## hexagonal molybdenum phosphide (space group No. 187), K impurity, Δμi ≤ 0 and vacancy E_f ≥ 0 as the only bounds on the rich limits, no limits from other compounds
PBEsol on r²SCAN geometries results
remark: the same calculation in r2SCAN missed its lab check; this route is in doubt
activation energy for Mo-vacancy-mediated diffusion at equilibrium under Mo-rich conditions, referenced to the most stable site: 6.07 eV
Q (V_Mo mechanism, equilibrium, P-rich, from the most stable site): 4.54 eV

## cubic AlMo₃ (space group No. 223), Os impurity, Δμi ≤ 0 and vacancy E_f ≥ 0 as the only bounds on the rich limits, no limits from other compounds
PBEsol on r²SCAN geometries results
remark: the same calculation in r2SCAN missed its lab check; this route is in doubt
activation energy for Mo-vacancy-mediated diffusion at equilibrium under Mo-rich conditions, referenced to the most stable site: 6.48 eV
Q (V_Mo mechanism, equilibrium, Al-rich, from the most stable site): 6.16 eV